Relaxed structures from a DFT study of these cases:
- a regular Si-Si bond with added H and F near the interface of Si4O5N2 on Si(001)
- a regular Si-Si bond near the interface of Si4O5N2 on Si(001)

They can include metastable forms and reference structures, such as a clean host or a free molecule. Learned potentials proposed many of the starting structures, and made any amorphous part.

A periodic cell (FH7N22O54Si154, charge +1, net moment 1 μB), relaxed in r2SCAN:
238
Lattice="11.5491 0 0 0 11.5491 0 -0.5436 -0.5228 28.8671" pbc="T T T"
O 10.91 7.303 0.159
O 0.394 11.347 0.307
O 3.307 11.326 0.336
Si 10.297 11.422 0.486
Si 2.197 3.555 0.629
Si 9.295 3.852 0.571
O 5.157 6.024 0.592
Si 4.579 7.535 0.647
Si 4.952 11.258 0.617
Si 5.203 3.286 0.809
Si 9.464 7.447 0.992
Si 2.276 7.584 1.003
Si 1.845 11.349 1.118
Si 9.558 1.791 1.809
O 5.558 8.074 1.836
Si 5.474 5.234 2.034
Si 1.79 5.52 2.014
Si 9.544 9.579 1.954
Si 5.491 1.463 2.132
Si 1.834 1.831 2.228
Si 9.37 5.522 2.232
Si 5.534 9.661 2.289
Si 1.816 9.412 2.377
Si 7.586 1.716 3.262
Si 11.351 1.855 3.405
Si 7.386 5.6 3.42
Si 11.401 5.55 3.416
Si 7.616 9.65 3.391
Si 3.644 5.546 3.495
Si 11.332 9.454 3.503
Si 3.697 1.718 3.619
Si 3.684 9.557 3.737
Si 7.497 3.644 4.734
Si 7.496 7.605 4.703
Si 7.584 -0.071 4.82
Si 11.357 7.491 4.802
Si 11.363 11.441 4.782
Si 3.698 3.677 4.913
Si 11.378 3.7 4.856
Si 3.697 7.498 4.867
Si 3.644 11.439 5.05
Si 9.408 7.521 6.125
Si 1.745 3.673 6.231
Si 5.644 3.659 6.212
Si 9.416 3.693 6.157
Si 1.734 7.523 6.177
Si 5.637 7.541 6.177
Si 1.667 11.427 6.25
Si 5.66 11.418 6.222
Si 9.477 11.435 6.192
Si 5.646 5.614 7.548
Si 9.422 5.62 7.534
Si 1.712 9.461 7.528
Si 5.615 9.464 7.543
Si 9.448 9.463 7.499
Si 1.726 1.773 7.61
Si 5.629 1.759 7.597
Si 9.459 1.789 7.565
Si 1.745 5.618 7.572
Si 3.681 1.741 8.919
Si 7.547 1.752 8.941
Si 3.697 5.62 8.911
Si 7.536 5.616 8.941
Si 11.355 5.621 8.92
Si 3.65 9.478 8.864
Si 7.539 9.461 8.892
Si 11.358 9.469 8.893
Si 11.366 1.769 8.953
Si 3.661 7.58 10.25
Si -0.172 -0.177 10.295
Si 3.662 -0.185 10.272
Si 7.533 -0.186 10.285
Si -0.171 3.686 10.288
Si 3.684 3.666 10.257
Si 7.529 3.678 10.279
Si -0.169 7.573 10.268
Si 7.536 7.561 10.277
Si 5.585 -0.172 11.626
Si 1.77 3.643 11.634
Si 9.45 3.633 11.623
Si 5.598 3.68 11.627
Si 5.585 7.645 11.606
Si 9.47 7.582 11.631
Si 1.762 -0.193 11.67
Si 9.452 -0.203 11.655
Si 1.75 7.544 11.655
Si 9.509 5.6 12.866
Si 5.526 5.686 12.856
Si 1.74 1.728 13.041
Si 5.571 1.736 12.988
Si 9.413 1.71 13.009
Si 1.753 5.57 12.964
Si 1.804 9.448 13.074
Si 5.646 9.529 13.079
Si 9.468 9.465 13.081
Si 7.522 5.767 14.035
Si -0.185 5.406 14.301
Si 3.675 5.674 14.331
Si -0.225 1.592 14.374
Si 7.474 1.712 14.375
Si 3.685 1.775 14.402
Si -0.134 9.349 14.428
Si 3.743 9.495 14.476
Si 7.569 9.621 14.513
Si 7.299 3.853 15.273
Si -0.042 7.315 15.624
Si 7.558 7.539 15.575
Si 11.186 3.458 15.749
Si 3.64 3.752 15.708
Si 3.731 -0.105 15.825
Si 3.806 7.546 15.818
Si -0.183 11.254 15.816
Si 7.619 -0.015 16.062
Si 9.032 3.848 16.742
Si 5.611 4.453 16.807
H 1.287 5.396 16.842
Si 9.509 7.079 16.779
Si 1.633 3.911 16.943
Si 5.804 6.811 16.939
H 1.704 1.64 16.978
Si 1.736 0.135 17.053
Si 1.856 7.23 17.108
Si 5.573 -0.029 17.328
N 9.282 5.414 17.397
Si 9.683 -0.041 17.485
O 8.289 2.749 17.774
O 1.272 8.368 18.144
O 5.342 10.133 18.23
O 6.045 3.971 18.346
F 2.608 6.313 18.252
N 5.639 1.365 18.433
N 9.739 7.629 18.423
O 10.251 1.123 18.53
O 1.941 3.578 18.504
O 6.292 6.991 18.494
O 9.454 10.236 18.463
Si 6.893 2.609 18.615
Si 9.665 5.995 18.944
Si 1.826 0.009 19.421
O 11.106 5.439 19.428
Si 9.369 8.942 19.433
N 3.549 -0.055 19.624
O 3.371 8.734 19.61
Si 4.407 9.981 19.58
Si 1.748 8.528 19.697
Si 4.532 1.358 19.805
Si 7.119 7.07 19.893
N 1.017 1.518 20.004
Si 1.909 3.057 20.041
N 7.782 8.673 20.029
Si 10.838 1.356 20.052
O 7.402 2.335 20.114
N 8.457 5.917 20.125
N 1.169 10.111 20.169
N 3.473 2.558 20.585
O 1.262 7.195 20.571
O 7.547 -0.284 20.812
Si 0.43 5.754 20.765
O 10.355 9.07 20.767
O 5.399 9.736 20.832
O 10.527 0.05 20.945
O 10.122 2.557 20.88
O 1.345 4.368 20.918
H 6.112 6.841 20.928
Si 7.004 9.763 21.082
Si 7.044 1.203 21.246
Si -0.164 10.265 21.235
N 5.363 1.193 21.353
Si 9.009 5.663 21.731
N 10.751 5.897 22.007
H 2.894 0.553 22.099
Si 3.875 1.642 22.087
Si 9.249 2.697 22.267
O 8.622 4.182 22.253
O 7.995 1.675 22.463
O 8.098 6.724 22.549
O 7.312 9.296 22.616
O 0.435 10.433 22.74
Si 7.229 7.837 23.32
O 5.641 7.445 23.366
O 10.194 2.443 23.546
O 3.949 2.068 23.661
H 1.285 4.772 23.718
Si 10.967 6.185 23.7
O 10.809 7.769 24.06
Si 0.987 10.928 24.207
H 7.074 4.401 24.318
N 0.862 5.481 24.303
O 3.224 8.11 24.34
O 2.508 -0.05 24.37
O 9.655 5.56 24.447
O 0.071 0.602 24.722
Si 4.704 7.526 24.683
Si 3.578 1.051 24.918
N 7.838 7.762 24.922
Si 10.469 1.699 24.951
N 0.877 9.506 25.148
N 7.113 4.964 25.157
Si 8.389 6.098 25.308
Si 10.903 8.773 25.337
O 4.908 0.276 25.424
O 4.599 6.038 25.364
O 9.787 9.937 25.419
Si 2.196 8.521 25.548
O 9.181 0.944 25.585
N 5.378 8.626 25.824
O 10.931 2.838 25.987
Si 1.35 5.568 25.958
Si 7.06 8.839 26.036
N 7.269 10.56 26.024
O 3.027 1.96 26.14
Si 5.734 5.156 26.151
O 1.811 7.095 26.22
Si 8.895 11.034 26.227
O 2.479 4.486 26.391
Si 5.931 -0.073 26.649
O 10.868 7.933 26.716
O 2.961 9.394 26.664
N 5.1 3.683 26.784
N 8.87 6.158 26.938
Si 3.404 3.301 27.001
N 0.011 5.28 27.01
Si 4.456 9.109 27.171
O 6.491 1.304 27.298
Si -0.401 3.647 27.354
O 6.29 6.039 27.41
Si 10.456 6.528 27.418
O 7.455 8.388 27.555
O 9.232 11.033 27.823
Si 6.087 2.764 27.909
Si 7.623 6.799 27.937
N 5.103 10.546 27.884
O 0.731 2.838 28.172
O 4.378 7.898 28.224
O 9.922 3.641 28.38
O 7.448 3.449 28.456
H 1.209 7.314 28.52
N 3.196 2.993 28.724

A periodic cell (FH7N22O54Si154), relaxed in r2SCAN:
238
Lattice="11.5491 0 0 0 11.5491 0 -0.5436 -0.5228 28.8671" pbc="T T T"
O 10.906 7.305 0.17
O 3.305 11.329 0.315
O 0.394 11.354 0.29
Si 10.3 11.425 0.489
Si 2.196 3.557 0.633
Si 9.295 3.853 0.588
O 5.15 6.029 0.588
Si 4.946 11.254 0.623
Si 4.571 7.539 0.651
Si 5.206 3.29 0.825
Si 9.459 7.456 1.008
Si 2.269 7.599 1.007
Si 1.845 11.356 1.111
Si 9.557 1.792 1.809
O 5.549 8.077 1.838
Si 5.467 5.244 2.037
Si 1.783 5.53 1.998
Si 9.544 9.591 1.957
Si 5.485 1.461 2.13
Si 1.832 1.833 2.217
Si 9.36 5.529 2.239
Si 5.528 9.669 2.288
Si 1.815 9.432 2.374
Si 7.58 1.729 3.261
Si 11.351 1.866 3.404
Si 7.376 5.62 3.424
Si 11.399 5.569 3.414
Si 7.61 9.665 3.39
Si 3.634 5.569 3.491
Si 11.334 9.467 3.508
Si 3.691 1.733 3.619
Si 3.683 9.577 3.739
Si 7.49 3.661 4.73
Si 7.49 7.624 4.707
Si 7.577 -0.052 4.82
Si 11.376 3.715 4.845
Si 11.352 7.507 4.803
Si 11.359 11.46 4.78
Si 3.688 3.697 4.9
Si 3.69 7.519 4.866
Si 3.636 -0.087 5.048
Si 9.415 3.716 6.148
Si 9.405 7.541 6.129
Si 5.651 -0.103 6.224
Si 9.474 -0.09 6.192
Si 1.74 3.696 6.227
Si 5.63 3.689 6.201
Si 1.73 7.545 6.181
Si 5.63 7.567 6.181
Si 1.663 -0.098 6.253
Si 5.641 5.635 7.546
Si 9.418 5.638 7.533
Si 1.705 9.487 7.53
Si 5.609 9.494 7.544
Si 9.444 9.487 7.499
Si 1.719 1.802 7.61
Si 5.615 1.797 7.588
Si 9.455 1.819 7.562
Si 1.741 5.639 7.572
Si 3.673 1.783 8.924
Si 7.533 1.804 8.926
Si 3.692 5.648 8.914
Si 7.531 5.631 8.937
Si 11.352 5.646 8.922
Si 3.644 9.513 8.867
Si 7.536 9.493 8.893
Si 11.354 9.501 8.897
Si 11.361 1.807 8.957
Si 3.653 7.612 10.25
Si -0.177 -0.14 10.298
Si 3.656 -0.145 10.273
Si 7.523 -0.129 10.259
Si -0.173 3.721 10.304
Si 3.682 3.704 10.277
Si 7.526 3.706 10.3
Si -0.176 7.602 10.266
Si 7.524 7.577 10.261
Si 5.591 -0.137 11.611
Si 9.429 -0.124 11.632
Si 9.451 3.669 11.648
Si 9.452 7.604 11.608
Si 5.582 7.656 11.595
Si 1.76 -0.143 11.677
Si 1.768 3.695 11.657
Si 5.595 3.706 11.654
Si 1.742 7.591 11.657
Si 9.51 5.644 12.883
Si 5.51 5.718 12.886
Si 5.575 1.746 13.006
Si 1.758 5.632 12.988
Si 5.639 9.55 13.041
Si 9.401 9.521 12.994
Si 1.752 1.78 13.059
Si 9.452 1.752 13.053
Si 1.797 9.497 13.076
Si 7.519 5.797 14.047
Si -0.181 5.515 14.326
Si -0.232 9.526 14.306
Si -0.178 1.705 14.443
Si 7.488 1.735 14.381
Si 3.691 1.805 14.422
Si 3.665 5.739 14.377
Si 3.773 9.557 14.455
Si 7.551 9.644 14.484
Si 7.316 3.879 15.286
Si -0.151 7.536 15.494
Si 7.497 7.578 15.599
Si 3.636 3.788 15.712
Si -0.111 -0.241 15.832
Si 3.658 -0.084 15.848
Si -0.289 3.611 15.812
Si 3.793 7.64 15.839
Si 7.615 -0.018 16.047
Si 9.055 3.862 16.74
Si 9.475 7.079 16.712
Si 5.607 4.443 16.811
Si 5.754 6.803 16.948
Si 1.701 7.606 16.907
H 1.769 1.803 17.004
Si 1.747 3.296 17.015
Si 1.782 10.634 17.014
F 1.809 5.968 17.223
Si 5.551 -0.059 17.283
Si 9.702 -0.061 17.442
N 9.3 5.457 17.415
O 8.302 2.78 17.786
O 5.364 10.072 18.176
N 5.651 1.318 18.427
O 6.035 3.941 18.354
H 10.977 7.819 18.387
O 1.116 7.948 18.433
O 9.518 10.195 18.447
O 10.206 1.102 18.517
O 6.284 6.946 18.509
N 9.949 7.642 18.468
Si 6.893 2.58 18.601
O 1.998 3.672 18.598
Si 9.745 5.933 18.962
Si 1.837 -0.152 19.298
O 11.171 5.413 19.482
O 3.388 8.617 19.543
Si 9.383 8.982 19.492
Si 4.411 9.895 19.505
N 3.561 -0.145 19.582
Si 4.543 1.266 19.792
Si 1.793 8.376 19.84
N 1.054 1.418 19.882
Si 7.131 7.012 19.882
Si 10.877 1.301 19.996
N 7.803 8.62 19.983
O 7.414 2.288 20.098
Si 1.935 2.962 20.053
N 8.516 5.916 20.111
N 1.235 9.982 20.252
N 3.49 2.455 20.603
O 7.565 -0.353 20.765
O 1.395 7.045 20.779
O 10.363 9.046 20.815
O 5.402 9.64 20.766
O 10.578 -0.007 20.892
O 10.186 2.497 20.866
Si 0.483 5.64 20.854
H 6.155 6.782 20.944
O 1.329 4.218 21.007
Si 6.996 9.706 21.038
Si 7.069 1.14 21.212
N 5.391 1.095 21.34
Si -0.112 10.232 21.266
Si 9.031 5.618 21.738
N 10.76 5.84 22.041
H 2.955 0.425 22.109
Si 3.905 1.54 22.084
Si 9.286 2.638 22.234
O 8.638 4.12 22.199
O 8.043 1.598 22.42
O 8.094 6.665 22.544
O 7.313 9.232 22.566
O 0.418 10.453 22.782
Si 7.227 7.791 23.311
O 5.637 7.414 23.364
O 10.207 2.415 23.538
O 3.964 2.018 23.643
Si 10.969 6.152 23.73
H 1.238 4.688 23.773
O 10.819 7.739 24.078
Si 0.986 10.929 24.248
H 7.079 4.371 24.339
N 0.867 5.453 24.323
O 3.225 8.095 24.339
O 2.51 -0.064 24.397
O 9.644 5.53 24.453
Si 4.704 7.509 24.687
O 0.084 0.607 24.774
Si 3.588 1.038 24.926
N 7.84 7.744 24.909
Si 10.465 1.696 24.964
N 7.11 4.952 25.165
N 0.877 9.493 25.162
Si 8.387 6.08 25.321
Si 10.905 8.758 25.348
O 4.917 0.264 25.431
O 4.599 6.024 25.371
O 9.789 9.924 25.414
O 9.175 0.93 25.575
Si 2.202 8.511 25.553
N 5.382 8.614 25.817
O 10.897 2.852 25.992
Si 1.355 5.557 25.978
Si 7.063 8.829 26.026
N 7.271 10.55 26.016
O 3.037 1.964 26.131
Si 5.734 5.144 26.165
O 1.811 7.087 26.22
Si 8.896 11.022 26.228
O 2.487 4.481 26.403
Si 5.937 -0.083 26.66
O 10.866 7.927 26.728
O 2.973 9.388 26.657
N 5.106 3.672 26.792
N 8.873 6.152 26.945
Si 3.411 3.294 27.016
N 0.014 5.276 27.026
Si 4.465 9.101 27.174
O 6.494 1.296 27.304
Si -0.403 3.643 27.369
O 6.295 6.037 27.411
Si 10.458 6.522 27.436
O 7.463 8.381 27.542
O 9.232 11.026 27.819
Si 6.093 2.756 27.926
Si 7.626 6.796 27.947
N 5.111 10.534 27.886
O 0.743 2.829 28.157
O 4.383 7.884 28.215
O 7.462 3.443 28.446
O 9.934 3.646 28.406
H 1.206 7.335 28.522
N 3.2 2.988 28.728

A periodic cell (FH7N22O54Si154, charge +2), relaxed in HSE06:
238
Lattice="11.5491 0 0 0 11.5491 0 -0.5436 -0.5228 28.8671" pbc="T T T"
O 10.919 7.284 0.164
O 3.308 11.32 0.339
O 0.398 11.352 0.322
Si 10.308 11.418 0.516
Si 9.304 3.834 0.583
O 5.165 6.029 0.612
Si 4.946 11.245 0.636
Si 2.205 3.562 0.664
Si 4.58 7.534 0.677
Si 5.197 3.292 0.836
Si 9.477 7.442 1.001
Si 2.279 7.583 1.034
Si 1.851 11.35 1.131
Si 9.568 1.786 1.827
O 5.551 8.072 1.869
Si 1.798 5.522 2.034
Si 9.557 9.575 1.964
Si 5.486 1.458 2.138
Si 5.475 5.24 2.052
Si 1.846 1.827 2.239
Si 9.379 5.515 2.234
Si 5.533 9.663 2.302
Si 1.82 9.422 2.388
Si 7.585 1.719 3.265
Si 11.361 1.859 3.418
Si 7.393 5.605 3.425
Si 11.406 5.557 3.429
Si 7.621 9.652 3.391
Si 3.649 5.562 3.512
Si 11.339 9.454 3.519
Si 3.703 1.724 3.637
Si 3.687 9.569 3.75
Si 7.498 3.648 4.733
Si 7.499 7.612 4.703
Si 7.584 -0.066 4.819
Si 11.357 7.495 4.809
Si 11.363 11.448 4.784
Si 3.7 3.688 4.915
Si 11.38 3.705 4.86
Si 3.696 7.513 4.874
Si 3.642 11.451 5.059
Si 9.408 7.53 6.128
Si 9.477 -0.105 6.192
Si 1.747 3.686 6.233
Si 5.644 3.676 6.21
Si 9.414 3.703 6.157
Si 1.734 7.533 6.182
Si 5.64 7.556 6.178
Si 5.661 11.426 6.221
Si 1.665 -0.112 6.255
Si 5.647 5.629 7.544
Si 9.417 5.632 7.532
Si 1.707 9.473 7.528
Si 5.616 9.477 7.543
Si 9.445 9.472 7.498
Si 1.721 1.787 7.608
Si 5.624 1.773 7.584
Si 9.452 1.8 7.562
Si 1.744 5.631 7.573
Si 3.678 1.761 8.91
Si 7.533 1.774 8.93
Si 11.36 1.788 8.948
Si 3.697 5.638 8.906
Si 7.531 5.635 8.939
Si 11.351 5.637 8.914
Si 3.647 9.495 8.859
Si 7.539 9.475 8.894
Si 11.354 9.485 8.891
Si 3.658 7.599 10.245
Si -0.182 -0.158 10.289
Si 3.659 -0.164 10.261
Si 7.523 -0.161 10.27
Si -0.18 3.706 10.282
Si 3.686 3.685 10.251
Si 7.517 3.696 10.269
Si -0.179 7.59 10.262
Si 7.526 7.575 10.282
Si 5.58 -0.162 11.613
Si 9.436 -0.153 11.637
Si 1.767 3.668 11.617
Si 5.594 3.699 11.626
Si 9.435 3.656 11.607
Si 1.742 7.567 11.641
Si 9.464 7.605 11.625
Si 5.572 7.658 11.611
Si 1.758 -0.164 11.655
Si 9.485 5.615 12.852
Si 5.512 5.701 12.87
Si 5.595 1.744 12.966
Si 1.743 1.76 13.026
Si 9.415 1.752 13.01
Si 1.754 5.593 12.95
Si 9.42 9.514 13.04
Si 1.799 9.476 13.052
Si 5.626 9.546 13.079
Si 7.51 5.788 14.037
Si -0.194 5.435 14.261
Si 3.651 5.686 14.343
Si -0.178 9.468 14.34
Si -0.213 1.685 14.372
Si 7.481 1.728 14.371
Si 3.703 1.787 14.353
Si 3.722 9.51 14.478
Si 7.55 9.653 14.507
Si 7.311 3.87 15.269
Si -0.187 7.418 15.463
Si 7.473 7.571 15.58
Si 3.688 3.734 15.691
Si -0.208 -0.22 15.798
Si 3.744 -0.068 15.8
Si 11.2 3.554 15.786
Si 3.777 7.56 15.841
Si 7.614 0.003 16.059
Si 9.43 7.05 16.703
Si 9.019 3.854 16.751
Si 5.63 4.438 16.816
Si 1.675 7.292 16.84
H 1.691 1.731 16.925
Si 1.74 0.138 17.017
Si 1.731 3.482 16.971
Si 5.763 6.792 16.969
Si 5.574 -0.016 17.313
N 9.27 5.444 17.419
F 1.731 5.75 17.399
Si 9.671 -0.03 17.482
O 8.293 2.76 17.787
O 1.245 8.15 18.175
O 5.354 10.124 18.185
H 10.93 7.856 18.307
N 5.637 1.353 18.442
O 6.046 3.953 18.356
N 9.926 7.653 18.432
O 9.499 10.206 18.443
O 6.298 6.965 18.512
O 10.25 1.102 18.552
Si 6.893 2.591 18.623
O 2.021 3.506 18.554
Si 9.714 5.943 18.96
Si 1.849 -0.025 19.409
O 11.145 5.42 19.446
O 3.397 8.681 19.5
Si 9.368 8.992 19.488
Si 4.426 9.947 19.525
N 3.563 -0.099 19.602
Si 1.797 8.452 19.691
Si 4.552 1.313 19.826
Si 7.123 7.041 19.907
N 1.036 1.463 20.004
N 7.796 8.649 19.996
Si 10.853 1.312 20.067
O 7.414 2.298 20.11
Si 1.941 2.987 20.098
N 8.509 5.952 20.117
N 1.194 10.04 20.108
N 3.493 2.488 20.631
O 1.345 7.116 20.566
O 7.562 -0.323 20.797
Si 0.461 5.703 20.806
O 10.396 9.04 20.768
O 5.406 9.677 20.775
O 10.568 -0.014 20.93
O 10.158 2.502 20.91
O 1.354 4.306 20.932
H 6.124 6.811 20.947
Si 6.999 9.735 21.071
Si 7.068 1.168 21.243
Si -0.098 10.227 21.238
N 5.39 1.132 21.353
Si 9.036 5.666 21.753
N 10.777 5.896 22.016
H 2.963 0.452 22.115
Si 3.914 1.567 22.123
O 8.645 4.165 22.191
Si 9.264 2.679 22.284
O 8.014 1.649 22.452
O 8.086 6.724 22.511
O 7.305 9.259 22.585
O 0.537 10.398 22.707
Si 7.218 7.814 23.33
O 5.635 7.433 23.367
O 10.175 2.455 23.58
O 3.978 2.026 23.671
Si 10.976 6.179 23.729
H 1.159 4.634 23.799
O 10.83 7.757 24.081
Si 1.014 10.909 24.213
H 7.081 4.365 24.347
N 0.86 5.452 24.311
O 3.236 8.092 24.345
O 2.517 -0.047 24.387
O 9.623 5.56 24.395
O 0.056 0.574 24.645
Si 4.712 7.509 24.703
N 7.836 7.751 24.915
Si 3.597 1.036 24.954
Si 10.48 1.675 24.97
N 0.891 9.492 25.146
N 7.115 4.956 25.163
Si 8.386 6.088 25.315
O 4.919 0.251 25.441
O 4.617 6.022 25.373
Si 10.919 8.761 25.367
O 9.797 9.913 25.451
O 9.206 0.914 25.604
Si 2.209 8.5 25.555
N 5.385 8.611 25.836
O 10.985 2.793 25.999
Si 1.354 5.543 25.973
Si 7.064 8.83 26.046
N 7.278 10.549 26.039
O 3.049 1.959 26.152
Si 5.745 5.142 26.173
O 1.807 7.072 26.202
Si 8.905 11.013 26.263
O 2.484 4.467 26.389
Si 5.936 -0.09 26.678
O 10.898 7.909 26.728
O 2.971 9.364 26.669
N 5.109 3.676 26.804
N 8.889 6.156 26.928
Si 3.415 3.299 27.029
N 0.013 5.251 27.014
Si 4.464 9.091 27.194
O 6.479 1.294 27.315
Si -0.392 3.618 27.373
O 6.315 6.03 27.415
Si 10.473 6.508 27.432
O 7.475 8.372 27.55
Si 6.083 2.751 27.941
Si 7.647 6.788 27.942
N 5.106 10.528 27.9
O 9.234 11.019 27.85
O 0.73 2.835 28.213
O 4.385 7.888 28.247
O 9.9 3.606 28.349
O 7.442 3.425 28.491
H 1.22 7.294 28.543
N 3.197 3.003 28.74

A periodic cell (FH7N22O54Si154, charge +1, net moment 1 μB), relaxed in HSE06:
238
Lattice="11.5491 0 0 0 11.5491 0 -0.5436 -0.5228 28.8671" pbc="T T T"
O 10.915 7.288 0.165
O 3.305 11.322 0.337
O 0.394 11.354 0.32
Si 10.303 11.421 0.514
Si 9.301 3.838 0.588
O 5.161 6.032 0.611
Si 4.944 11.248 0.634
Si 2.203 3.564 0.655
Si 4.578 7.538 0.677
Si 5.196 3.295 0.834
Si 9.473 7.447 1.001
Si 2.277 7.589 1.033
Si 1.848 11.354 1.129
Si 9.565 1.789 1.828
O 5.549 8.076 1.867
Si 1.794 5.525 2.029
Si 9.553 9.58 1.966
Si 5.483 1.462 2.136
Si 5.47 5.243 2.053
Si 1.843 1.832 2.234
Si 9.373 5.521 2.236
Si 5.529 9.668 2.303
Si 1.818 9.427 2.389
Si 7.582 1.724 3.266
Si 11.359 1.864 3.417
Si 7.388 5.611 3.428
Si 11.403 5.562 3.427
Si 7.617 9.658 3.394
Si 3.643 5.566 3.511
Si 11.337 9.459 3.52
Si 3.699 1.729 3.633
Si 3.684 9.574 3.751
Si 7.495 3.652 4.735
Si 7.496 7.617 4.707
Si 7.581 -0.059 4.822
Si 11.355 7.5 4.81
Si 11.362 11.454 4.786
Si 3.696 3.692 4.914
Si 11.379 3.71 4.858
Si 3.693 7.517 4.875
Si 3.639 -0.091 5.059
Si 9.406 7.535 6.13
Si 5.657 -0.114 6.224
Si 9.475 -0.097 6.194
Si 1.744 3.691 6.234
Si 5.639 3.681 6.21
Si 9.414 3.708 6.156
Si 1.732 7.538 6.185
Si 5.636 7.561 6.181
Si 1.663 -0.105 6.257
Si 5.644 5.632 7.547
Si 9.417 5.634 7.534
Si 1.706 9.48 7.53
Si 5.612 9.485 7.544
Si 9.444 9.48 7.498
Si 1.719 1.794 7.612
Si 5.62 1.783 7.589
Si 9.452 1.809 7.565
Si 1.742 5.635 7.575
Si 3.675 1.771 8.918
Si 7.532 1.787 8.931
Si 3.695 5.643 8.911
Si 7.531 5.633 8.937
Si 11.351 5.641 8.919
Si 3.645 9.504 8.862
Si 7.537 9.484 8.891
Si 11.353 9.493 8.893
Si 11.36 1.796 8.954
Si 3.654 7.606 10.246
Si -0.18 -0.15 10.293
Si 3.656 -0.156 10.267
Si 7.523 -0.15 10.265
Si -0.178 3.713 10.292
Si 3.683 3.694 10.262
Si 7.518 3.702 10.283
Si -0.178 7.597 10.263
Si 7.524 7.577 10.268
Si 5.585 -0.151 11.61
Si 9.433 -0.143 11.635
Si 1.767 3.68 11.634
Si 5.592 3.706 11.639
Si 9.439 3.66 11.622
Si 1.741 7.58 11.647
Si 9.455 7.605 11.612
Si 5.576 7.658 11.6
Si 1.758 -0.153 11.665
Si 9.49 5.629 12.857
Si 5.503 5.714 12.878
Si 5.586 1.746 12.978
Si 1.746 1.77 13.04
Si 9.431 1.75 13.025
Si 1.751 5.613 12.964
Si 9.414 9.512 13.02
Si 1.798 9.487 13.062
Si 5.633 9.546 13.058
Si 7.509 5.793 14.034
Si -0.198 5.46 14.278
Si -0.2 9.486 14.329
Si -0.201 1.702 14.399
Si 7.484 1.736 14.369
Si 3.702 1.814 14.377
Si 3.649 5.718 14.361
Si 3.746 9.537 14.463
Si 7.55 9.652 14.493
Si 7.309 3.878 15.272
Si -0.173 7.451 15.471
Si 7.477 7.574 15.579
Si 3.642 3.769 15.701
Si -0.172 -0.227 15.804
Si 3.731 -0.063 15.805
Si 11.234 3.585 15.796
Si 3.775 7.609 15.844
Si 7.618 0 16.048
Si 9.037 3.857 16.734
Si 9.443 7.058 16.699
Si 5.609 4.439 16.801
H 1.733 1.75 16.924
Si 1.681 7.348 16.871
Si 1.733 3.275 16.981
Si 5.756 6.796 16.956
Si 1.776 11.186 17.033
Si 5.571 -0.026 17.299
N 9.278 5.45 17.413
F 1.789 5.826 17.399
Si 9.687 -0.04 17.464
O 8.294 2.768 17.773
O 1.195 8.119 18.243
O 5.362 10.112 18.177
O 6.039 3.949 18.342
H 10.942 7.85 18.32
N 5.644 1.344 18.432
N 9.934 7.652 18.436
O 9.503 10.202 18.437
O 10.232 1.098 18.542
O 6.299 6.96 18.502
Si 6.893 2.591 18.603
O 2.009 3.567 18.567
Si 9.723 5.942 18.954
Si 1.849 -0.07 19.375
O 11.148 5.418 19.457
O 3.396 8.663 19.506
Si 9.374 8.99 19.483
Si 4.422 9.934 19.509
N 3.568 -0.111 19.596
Si 1.796 8.434 19.729
Si 4.55 1.303 19.809
Si 7.127 7.036 19.891
Si 10.867 1.303 20.04
N 1.045 1.44 19.96
N 7.8 8.643 19.987
O 7.416 2.297 20.094
Si 1.939 2.98 20.07
N 8.513 5.947 20.111
N 1.216 10.019 20.173
N 3.49 2.477 20.621
O 1.363 7.092 20.616
O 7.561 -0.331 20.788
Si 0.472 5.682 20.812
O 10.386 9.043 20.777
O 5.405 9.665 20.764
O 10.574 -0.014 20.918
O 10.175 2.494 20.896
H 6.136 6.807 20.939
O 1.343 4.277 20.957
Si 6.997 9.727 21.053
Si 7.068 1.165 21.222
Si -0.102 10.226 21.25
N 5.393 1.127 21.343
Si 9.039 5.655 21.741
N 10.776 5.887 22.021
H 2.969 0.436 22.112
Si 3.911 1.557 22.103
O 8.655 4.153 22.187
Si 9.274 2.665 22.262
O 8.022 1.639 22.432
O 8.087 6.7 22.523
O 7.303 9.247 22.572
O 0.487 10.412 22.741
Si 7.218 7.806 23.318
O 5.633 7.427 23.367
O 10.177 2.437 23.569
O 3.976 2.021 23.657
Si 10.974 6.174 23.725
H 1.207 4.676 23.774
O 10.826 7.753 24.086
Si 1.003 10.915 24.226
H 7.084 4.368 24.346
N 0.86 5.456 24.315
O 3.233 8.09 24.348
O 2.511 -0.049 24.39
O 9.631 5.554 24.412
O 0.064 0.583 24.694
Si 4.711 7.509 24.7
Si 3.595 1.038 24.939
N 7.834 7.75 24.909
Si 10.471 1.68 24.969
N 7.117 4.956 25.164
N 0.889 9.493 25.156
Si 8.388 6.09 25.312
O 4.915 0.252 25.438
O 4.616 6.024 25.374
Si 10.917 8.76 25.366
O 9.794 9.913 25.452
O 9.195 0.916 25.601
Si 2.207 8.501 25.558
N 5.383 8.612 25.833
O 10.953 2.809 26
Si 1.353 5.546 25.973
Si 7.062 8.83 26.038
N 7.274 10.55 26.036
O 3.051 1.964 26.141
Si 5.746 5.144 26.171
O 1.808 7.074 26.211
Si 8.901 11.015 26.26
O 2.485 4.472 26.391
Si 5.931 -0.089 26.673
O 10.895 7.914 26.732
O 2.972 9.366 26.671
N 5.11 3.678 26.802
N 8.886 6.16 26.929
Si 3.415 3.299 27.023
N 0.012 5.258 27.016
Si 4.465 9.092 27.192
O 6.474 1.294 27.313
Si -0.399 3.626 27.373
O 6.313 6.031 27.415
Si 10.469 6.512 27.432
O 7.471 8.374 27.544
O 9.229 11.021 27.848
Si 6.083 2.752 27.939
Si 7.644 6.792 27.94
N 5.105 10.529 27.898
O 0.731 2.837 28.201
O 4.387 7.889 28.246
O 9.907 3.62 28.368
O 7.446 3.422 28.484
H 1.219 7.303 28.542
N 3.196 3.003 28.734
